Simulation summary

At the SevenNet-l3i5 (machine-learned potential) level, Sc2NiRuGa2 [Pmma, no. 51] (2/2 SL) shows an average volume per atom of 16.2 A^3/atom.